Computed values

Formula; Symmetry; Case; Method; Remark; net spin magnetic moment ms at defect charge 0 [Bohr magnetons]
HfO2 (hafnium oxide); Pca21; nearest-neighbor V_O–V_Hf pair; HSE06; the host may rearrange around v_Hf–v_O(0); 0